An O atom (bonded to 2 Ga and 1 Zn; 3.43 Å from the defect) at an O vacancy (charge 0; the missing O was bonded to 2 In, 1 Ga and 1 Zn; nearest metals Ga at 2.0 Å, Zn at 2.5 Å, In at 2.6 Å, In at 2.9 Å and Zn at 3.3 Å) in amorphous InGaZnO4 of low density (4.75 g/cm³) was studied in r2SCAN (remark: such values missed their lab check; a learned potential made the glass), where its electric quadrupole coupling constant C_Q of the O-17 nucleus equals 4.35 MHz and its asymmetry parameter of the nuclear quadrupole interaction equals 0.18.